Simulation summary

| Compound | Space group | System | Method | Remark | Result |
|---|---|---|---|---|---|
| amorphous InGaZnO₄ cooled from the melt at 270 K/ps | - | O atom (bonded to 1 Ga and 2 Zn; 3.95 Å from the defect) at interstitial H (charge +1; as a hydroxyl; nearest metals Zn at 2.3 Å, Zn at 2.5 Å, Ga at 2.7 Å, Ga at 3.0 Å and In at 3.0 Å) | HSE06 on r²SCAN geometries | such values missed their lab check; a learned potential made the glass | quadrupole coupling C_Q of ¹⁷O 4.01 MHz |
| amorphous In-Ga-Zn oxide (In:Ga:Zn = 1:1:4) | - | O atom (bonded to 4 Zn; 3.63 Å from the defect) at an O vacancy (charge +2; the missing O was bonded to 1 Ga and 3 Zn; nearest metals Ga at 1.8 Å, Zn at 2.0 Å, Zn at 2.3 Å, Zn at 2.5 Å and Ga at 2.9 Å) | DFT (r2SCAN) | such values missed their lab check; a learned potential made the glass | quadrupole coupling C_Q of ¹⁷O 2.20 MHz; field-gradient asymmetry η 0.48 |
| α-cristobalite SiO2(101) with 4.9 single silanols per nm², then modified (added HF: 4.9 per nm²) | - | recoil ejection of F from the surface, kick along the outward normal to the F atom, which has no covalent bonds to the surface and lies 1.97 Å below the highest atom, 1.63 nm² cell at 0 K, one trajectory after a recoil of 3.608 eV, the departing fragment being the kicked atoms with any ligands that hung on them, less any that have broken away | r²SCAN molecular dynamics | may be off, as the trajectory didn't conserve energy well | greatest force pulling the departing fragment back 4.99 eV/Å; rise of the departing fragment at the greatest force 0.50 Å |
| reaction Mo(N(CH3)2)4* → Mo(CH3NCH2)(N(CH3)2)3* + H* on Si-terminated tetragonal MoSi2(112) precovered with 4.8 I per nm² | - | 1.65 nm² cell | harmonic transition-state theory on optB88-vdW//rev-vdW-DF2 | the same calculation in rev-vdW-DF2 missed its lab check on clean surfaces' barriers; the layer rearranges into a higher form than its reference, and a lower one may exist; any barrier to entering the layer is left out; may be too fast, as any rise to the separated fragments isn't counted | log10 of the reaction probability per collision from the gas (300 °C, if the layer doesn't block it) -0.9 |
| amorphous multicomponent oxide with In, Ga and Zn cations in a mole ratio of 2:1:3 | - | O atom (bonded to 1 In and 3 Zn; 2.76 Å from the defect) at two interstitial H from a split H2 (charge 0; as one H on metal and a hydroxyl; the metals nearest to either H are Zn at 1.7 Å, Zn at 1.8 Å, Zn at 2.2 Å, In at 2.6 Å and In at 2.8 Å) | DFT (r2SCAN) | not checked against measurements; a learned potential made the glass; with the core hole its sign may differ | initial-state O 1s binding-energy shift (relative to its element's mean in the defect-free film) 0.00 eV; initial-state O 1s binding-energy shift (relative to the same atom without the defect) -0.04 eV |
| indium zinc oxide (amorphous, 2 In per 1 Zn) | - | O atom (bonded to 4 In; 3.49 Å from the defect) at interstitial H (charge -1; as a hydroxyl; nearest metals Zn at 2.4 Å, Zn at 2.6 Å, In at 2.7 Å, In at 2.8 Å and In at 2.8 Å) | HSE06 on r²SCAN geometries | such values missed their lab check; a learned potential made the glass; it may ionize in a larger cell; metals trap two of the electrons, and in HSE06 such forms are almost never as stable as charge +1 | quadrupole coupling C_Q of ¹⁷O 2.09 MHz |
| reaction 1/2 Ni(s) + HI(g) → 1/2 NiI2(s) + 1/2 H2(g) | - | - | rev-vdW-DF2 | not checked against measurements | electronic reaction energy -0.57 eV; reaction free energy with each gas at 1 bar (200 °C) -0.11 eV; reaction free energy with each gas at 1 bar (300 °C) -0.03 eV; reaction free energy with each gas at 1 bar (400 °C) 0.06 eV |
| alpha-Al2O3 | R-3c | Hf on Al's site next to La on Al's site, charge 0, spin 1/2, about C3 symmetry, nucleus: Hf with 6 O at 2.06 to 2.11 Å, part of the defect and with the most spin | hybrid DFT (HSE06) | - | net spin on the atom (in its Voronoi cell) 0.534 electrons; net s spin on the atom (in its PAW sphere) 0.005 electrons; net p spin on the atom (in its PAW sphere) 0.003 electrons; net d spin on the atom (in its PAW sphere) 0.504 electrons |
| CoF₂ surface with (110) orientation | - | reaction Co(hfac)2* → Co vacancy + Co(hfac)2(g) at a top Co atom (originally bonded to 5 F), 1.25 nm² cell | r²SCAN+rVV10 | not checked against measurements; another spin state is close in energy | desorption energy of the etch product 3.32 eV |
| 4H-SiC | - | Al–B complex (Al_{Si}–B_{Si}), in its lowest form at each charge | DD-r²SCAN | not checked against measurements | relaxation volume (charge -1, Fermi level at the valence band top) 0.4 Å³; relaxation volume (charge -1, Fermi level at the conduction band bottom) -0.1 Å³; slope of the formation energy with tensile biaxial strain in the (001) plane (charge -1, Fermi level at the valence band top) -5 meV/%; slope of the formation energy with tensile strain under uniaxial stress along [100] (charge -1, Fermi level at the valence band top, minimum over orientations) -20 meV/%; slope of the formation energy with tensile strain under uniaxial stress along [100] (charge -1, Fermi level at the valence band top, maximum over orientations) 34 meV/% |
| Mg:ZrO₂, monoclinic P21/c, with Mg on 3.12% of cation sites, compensating V_O on 1.56% and uncompensated V_O on 1.56% of O sites | - | stress-free, one quasi-random Zr31MgO62 cell | HSE06 on r²SCAN+rVV10 geometries | not checked against measurements | calculated band gap (counting any defect levels) 2.44 eV |
| a single Mg adatom on Si(100)-(2×1), with one OH and one H on each dimer, and every OH on the same side of the row | - | - | r²SCAN+rVV10 | the adatom is only metastable, as it can react with the surface; may depend on the cell and k-mesh | distance to the nearest O atom (at its lowest site) 2.04 Å; height above the clean surface's outermost atom (at its lowest site) -0.75 Å; magnitude of its Hirshfeld spin moment (at its lowest site) 0.51 μB |
| bare W(110) surface | - | band of the W-F stretch of F bonded to Mo and W (mixed with the antisymmetric Mo-F stretch of F bonded to Mo and W; 3 modes per cell) at the reacting site after the step MoF6 → MoF5* + F*, 1.1 nm² cell | DFT-PBEsol | not checked against measurements; the product may have lower forms | infrared intensity (per cell, field normal to the surface) 1.4 km/mol |
| gallium zinc oxide (amorphous, 5 Ga per 1 Zn) | - | O atom (bonded to 2 Ga and 1 Zn; 2.66 Å from the defect) at an O vacancy (charge 0; the missing O was bonded to 2 Ga and 1 Zn; nearest metals Ga at 1.2 Å, Ga at 1.6 Å, Zn at 2.5 Å, Ga at 3.1 Å and Ga at 3.3 Å) | LAK on r²SCAN geometries | such values missed their lab check; a learned potential made the glass | quadrupole coupling C_Q of ¹⁷O -2.71 MHz |
| bare Rh(111) | - | band of the symmetric Ti-Cl stretch of Cl bonded to Rh and Ti (one mode per cell) at the reacting site before the step TiCl3* → TiCl2* + Cl* (earlier: TiCl4 dissociates at its bond to Cl), 1.0 nm² cell | rev-vdW-DF2 | such values missed their lab check in r2SCAN+rVV10 | harmonic wavenumber 316 cm-1 |
| Ge(100)(2×1) with 0.5 ML OH and 0.5 ML H paired on each dimer, with OH confined to one side of the row | - | reacted O2 (inserted into a surface Ge-Ge bond), coverage 0.78 per nm² | r²SCAN on r²SCAN+rVV10 geometries | other products may be lower | shift of the vacuum level by the adsorbate (relative to the adsorbate-free surface) 0.15 eV |
| Ru(0001), with a full layer of H in fcc hollows | - | Cl atom (bonded to Si; one of 2 alike) of intact adsorbed SiCl2, coverage 0.99 per nm² | RPBE ΔSCF on r²SCAN+rVV10 geometries | its lab check passed, but had no case like this; a bond of the surface opens | core-level Cl 2p3/2 binding energy (from the Fermi level, calibrated to one measured line) 198.87 eV |
| Ni₂Al₃ | P-3m1, no. 164 | P interstitial (Pᵢ), P takes a site of Al and pushes that atom out, under 1 bar each of PH3 and H2, if no compound forms | r²SCAN+rVV10 on rescaled r²SCAN geometries | not checked against measurements | log10 of the solubility in P atoms per host atom (100 °C) -7.0; log10 of the solubility in P atoms per host atom (400 °C) -3.5 |
| PtSi | Pnma, no. 62 | free-standing 1.79 nm thick (001) film, 24 atomic layers, both faces Si-terminated and cut 0.66 Å above the next Pt layer, 300 K, current along [010] | DFT (r2SCAN) | not checked against measurements | ballistic conductance per width 10.2 G₀/nm; ballistic conductance per cross-sectional area 0.444 ×10¹⁵ S/m²; ratio to the bulk's ballistic conductance per area 1.03; ratio to the bulk's conductivity (at the same constant relaxation time) 0.916 |
| reaction C2* → 2 C* on Al/Cu-terminated η2-CuAl(001) (axes b < c < a) | - | - | r²SCAN+rVV10//rev-vdW-DF2 | not checked against measurements | reaction energy (each species adsorbed separately) 1.14 eV |
| thermal ALD of NiAl on Al/Ni-terminated NiAl(110) from Ni(tmeda)Cl2, then AlH3(N(CH3)3) | - | doses: 10 Pa for 2 s then 100 Pa for 10 s, with 5 s purges, tmeda: tetramethylethylenediamine | a mean-field microkinetic model on r²SCAN+rVV10//rev-vdW-DF2 (worse than guessing on published processes) | this model missed its lab check; the model has no sink for the precursor's carbon, so any that stays limits growth; the precursor may be bound too weakly, as this method favours another spin; the cycles deposit an excess of the co-reactant's metal, with solid AlN favoured; the co-reactant alone keeps depositing its own metal; not yet steady | net Al growth per cycle (200 °C) 56 atoms/nm²; net Ni growth per cycle (200 °C) 0.0089 atoms/nm² |
| Ni at the Σ17 (410)[001] symmetric tilt grain boundary in fcc Cu | - | 1.26 solute atoms per nm² | DFT-PBEsol | the same calculation in r2SCAN missed its lab check; the solute's site lies off the boundary plane | segregation energy from its most stable site in bulk Cu (negative if bound) (most stable site) 0.01 eV |
| product adduct in the gas-phase ligand-exchange reaction of Ta(CH₃O)₅ with Zn(C₂H₅)₂ to give Ta(C₂H₅)(CH₃O)₄ and Zn(C₂H₅)(CH₃O) | - | singlet | PBE0-D3(BJ)//ωB97X-D3(BJ) | not checked against measurements | enthalpy at 298 K relative to the separated reactants -63.4 kJ/mol |
| indium zinc oxide (amorphous, 1 In per 5 Zn) | - | Zn atom (bonded to 4 O; 3.92 Å from the defect) at interstitial H (charge -1; as H on metal; nearest metals In at 1.8 Å, Zn at 2.7 Å, In at 2.8 Å, Zn at 2.9 Å and Zn at 2.9 Å) | DFT (r2SCAN) | not checked against measurements; a learned potential made the glass; usually not the lowest form at this charge; includes a lasting rearrangement of the glass; without the cell's charged background, about 0.2 eV higher per unit of positive charge; with the core hole its sign may differ | initial-state Zn 1s binding-energy shift (relative to its element's mean in the defect-free film) 0.06 eV; initial-state Zn 1s binding-energy shift (relative to the same atom without the defect) -0.05 eV |
| AuAl₂ | Fm-3m, no. 225 | Mo replacing Al (Mo_{Al}) | RPBE on r²SCAN geometries | not checked against measurements; a moment differs between the k-meshes; may not be converged with the cell's size | solution energy (against bulk Mo and bulk Al) 2.63 eV |
| IrAl | Pm-3m, no. 221 | randomly placed F atoms on Ir sites, 6.1 per 100 lattice sites, or 12% of the Ir sites, atoms at rest, averaged over directions | LDA + Kubo-Greenwood on PBEsol geometries | spin-orbit coupling, which is left out, would probably raise it; many defects may have changed form on relaxing; not fully relaxed | residual resistivity 141 μΩ cm; residual resistivity per defect concentration 23 μΩ cm per % of sites |
| InGaZnO₄:Ta (R3m) at a doping concentration of 7.7×10²⁰ cm⁻³ (6.25% of Zn replaced) | - | crystal with Ga and Zn in separate layers, periodic array of neutral dopants, at the undoped r2SCAN lattice, site symmetry m, no spin-orbit coupling | LAK on r²SCAN geometries | the same calculation in HSE06 missed its lab check | Fermi level above the valence band edge 3.655 eV; rise of the absorption edge 1.686 eV; optical effective mass of the electrons 0.617 m_e; unscreened plasma energy 2.27 eV |
| Ru₂Si | Pnma, no. 62 | free-standing 0.93 nm diameter [010] nanowire, 21 atoms per repeat, as Ru14Si7 | PBEsol on rescaled r²SCAN geometries | functionals differ widely on its moments | largest atomic magnetic moment 0.46 μB; lowest atomic magnetic moment (negative if opposed to the largest) -0.20 μB; net sum of the atomic magnetic moments (per 21-atom cell) 0.57 μB |
| V interstitial in a-Ti₃₈B₂₅N₃₇ | - | relaxed from the largest voids, mean over sites | DFT (r2SCAN) | a learned potential made the glass | Bader charge of V (at rest) 1.20 e; Bader volume of V (at rest) 10.2 Å³; magnetic moment of V (at rest) 1.00 μB; distance from V to its nearest atom (at rest) 2.02 Å |
| A-type La₂O₃ | - | Ti replacing La (Ti_{La}), charge 0, spin 1/2, about Cs symmetry, nucleus: Ti with 4 O at 1.91 to 2.03 Å, part of the defect and with the most spin | r²SCAN on HSE06 geometries | - | net spin on the atom (in its Voronoi cell) 0.866 electrons |
| β-Si₃N₄ | - | As replacing Si (As_{Si}), charge -3, As relaxed off the site, like an interstitial beside a vacancy | hybrid DFT (HSE06) | - | on-site force constant of As (softest direction) 7.6 eV/Å²; on-site force constant of As (intermediate direction) 15.7 eV/Å²; on-site force constant of As (stiffest direction) 25.0 eV/Å² |
| aqueous-phase acidic Si–F hydrolysis with H₃O⁺ in a Si(SiH₃)₃–F cluster representing silicon after halogen etching | - | 2 further explicit waters, etchant at 1 mol/L, direct path with no adduct | ωB97M-V/SMD//B3LYP-D4 | this method missed its lab check; probably too high, as the hydronium must stay beside the bond | Gibbs energy barrier at 25 °C (largest rise from the reactants or any minimum reached first) 76.3 kJ/mol; log10 of the Eyring rate per bond in s⁻¹ (25 °C, 1 mol/L of etchant) -0.6; log10 of the second-order Eyring rate constant per bond in L mol⁻¹ s⁻¹ (25 °C, dilute limit) -0.6 |